Calculated properties

Task: estimate the PBEsol ΔSCF on r2SCAN+rVV10 geometries result for a surface O atom (bonded to 2 H and Al; donating an H bond to O; 0.3 Å below the adsorbate-free surface's top heavy atom) beside intact adsorbed EtOH on Al2O3(0001) (α phase, hydroxylated, terminal OH: 5.1 nm⁻², bridging OH: 5.1 nm⁻²) (areal coverage of 0.73 per square nanometer) (remark: a bond of the surface opens).
Answer: EB(O 1s) (adsorbate-free surface E_vac = 0, calibrated to one experimental line) 539.61 eV and O 1s BE shift from the substrate signal 3.10 eV

Task: estimate the HSE06 on r2SCAN geometries result for ZnTe (F-43m) with a substitutional antimony concentration of 1.1×10²¹ cm⁻³ (6.25% of the tellurium sublattice) (neutral dopants in a periodic supercell, lattice constants fixed at the undoped r2SCAN+rVV10 values, without SOC) (remark: not checked against measurements).
Answer: doping-induced shift of the lowest sublevel of the split valence band edge -0.592 eV, lowest-sublevel spectral weight of the split valence band edge Ev 12 %, doping-induced shift of the second-lowest sublevel of the split valence band edge 0.253 eV and spectral weight of the second-lowest sublevel of the split valence band edge 87 %

Task: estimate the harmonic transition-state theory on RPBE//rev-vdW-DF2 result for the reaction SiH2I2* → SiH2I* + I* on Si-terminated PtSi(011) (axes b < a < c) precovered with 15.8 Si per nm² (1.58 nm² cell) (remark: the search may have missed a lower arrangement of the layer).
Answer: log10 of the fraction of gas-phase collisions with the surface that lead to reaction at 300 °C -10.3

Task: estimate the PBEsol ΔSCF on HSE06 geometries result for an Al atom (bonded to 6 O at 1.86 to 2.06 Å; bonded to the added O; 2.4 Å into the amorphous Al2O3 from the interface) at interstitial O (charge -2; 3.4 Å into the amorphous Al2O3 from the interface) in a stack of o-Hf0.5Zr0.5O2(100)/a-Al2O3 heterostructure (remark: atoms' shifts narrowly missed their lab check; one small model of the interface; the alloy is an ordered stand-in; includes a wider rearrangement of the stack; a lower structure may be missing; the frozen core made Al's shifts 12% off in test molecules).
Answer: XPS binding-energy shift of Al 2p from the same atom's defect-free value -0.73 eV, initial-state contribution to the Al 2p core-level shift relative to the same atom without the defect -0.64 eV and ΔEB^final(Al 2p), screening term only, vs. the same atom without the defect -0.09 eV

Task: estimate the r²SCAN result for a Ga atom (bonded to 4 O; 3.99 Å from the defect) at an O vacancy holding one H (charge -1; as H on metal; the missing O was bonded to 2 Ga and 2 Zn; nearest metals Ga at 1.1 Å, Ga at 1.7 Å, Zn at 2.3 Å, Zn at 2.4 Å and Zn at 3.5 Å) in a-Ga-Zn-O (cation ratio Ga:Zn = 1:1) (remark: not checked against measurements; a learned potential made the glass; metals trap two of the electrons; without the cell's charged background, about 0.2 eV higher per unit of positive charge; with the core hole its sign may differ).
Answer: ΔEB(Ga 1s, initial state) with respect to the pristine-film Ga average -0.16 eV and initial-state contribution to the Ga 1s binding energy shift, referenced to the same atom with no defect present -0.15 eV

Task: estimate the HSE result for a defect pair of substitutional Au and substitutional Bi (Au(Si)–Bi(Si)) in Si (silicon) (charge -1, spin 1/2, about C1 symmetry, nucleus: Si with 3 Si at 2.32 to 2.36 Å and 1 Au at 2.37 Å, 3.91 Å from the atom with the most spin).
Answer: spin-up minus spin-down electron count in the atom's Voronoi cell 0.175 electrons, Ns↑ − Ns↓ in the atom's PAW sphere 0.010 electrons, spin-up minus spin-down p occupation in the atom's PAW sphere 0.065 electrons and d-orbital spin population in the atom's PAW sphere 0.001 electrons

Q: What does rev-vdW-DF2 give for solid Mg2(hmds)2(C7H12N3)2 (C7H12N3 has SMILES C1CN=C2[N-]CCCN2C1) (molecular crystal, space group Pbca, 4 formula units per primitive cell, an ordered model of a disordered crystal)?
A: The mean Mg–N bond distance is 2.095 Å, the average bridged Mg–Mg distance is 2.908 Å, the shortest intermolecular H···H distance is 2.06 Å, the closest approach of carbon and hydrogen atoms in different molecules is 2.74 Å, the closest approach of nitrogen and hydrogen atoms in different molecules is 2.90 Å and the closest approach of magnesium and carbon atoms in different molecules is 4.21 Å.

Task: estimate the r²SCAN result for a defect pair of a Be-on-B substitution and a Be-on-B substitution (Be(B)–Be(B)) in cubic boron nitride (net charge 0 e) (remark: the ground state's spin is unsure).
Answer: Bader charge on a single B atom at 3.4 Å from the defect centre 2.20 e

Q: What does r²SCAN give for a Pb-on-Ba substitution (Pb(Ba)) in rhombohedral barium titanate?
A: The closest lead–oxygen distance, charge state +2 is 2.23 Å and the Pb off-site displacement, q = +2 is 0.63 Å.

Q: What does PBEsol on HSE06 geometries give for a Sc-on-Y substitution (Sc(Y)) in cubic yttrium oxide (Ia-3) (S = 1/2 center of charge +1 and roughly C1 symmetry, on the Y site coordinated by 6 O at 2.28 Å on average)?
A: The net spin magnetization summed over all O sites is 1.03 electrons, the net spin magnetization summed over all Sc sites is -0.01 electrons and the net spin magnetization summed over all Y sites is -0.02 electrons.

Q: What does HSE give for a defect pair of a missing Al atom and the H interstitial (v(Al)–H(i)) in AlAs (aluminum arsenide) (ground-state structure at each charge state q) (remark: not checked against measurements)?
A: The relaxation volume in charge state -2 with the Fermi level at the valence band maximum is -4.8 Å^3, the V_rel (q = -2, EF = CBM) is 1.8 Å^3, the strain derivative of the defect formation energy, dE_f/dε, for biaxial tension in the (001) plane, q = -2, EF at the VBM is 24 meV/%, the dE_f/dε for uniaxial stress ∥ [110] (ε > 0 in tension, q = -2, EF = E_VBM, min. over orientations) is 4 meV/% and the upper limit over orientations of the formation energy vs. tensile strain slope, uniaxial stress along [110], charge -2, Fermi energy at the valence band edge is 19 meV/%.

Task: estimate the PBEsol ΔSCF on HSE06 geometries result for a Ga atom (bonded to 1 O at 2.26 Å and 2 As at 2.58 to 2.65 Å; 0.0 Å from the defect's centre; 0.2 Å into the GaAs from the interface) at a Ga dangling bond (backed by two As and one O) (charge -1; 0.2 Å into the GaAs from the interface) in a stack of Al2O3 on gallium-terminated (001) GaAs (remark: atoms' shifts narrowly missed their lab check; one small model of the interface; includes a wider rearrangement of the stack).
Answer: XPS binding-energy shift of Ga 2p from the same atom's defect-free value -0.61 eV, initial-state contribution to the Ga 2p core-level shift relative to the same atom without the defect -0.70 eV and ΔEB^final(Ga 2p), screening term only, vs. the same atom without the defect 0.09 eV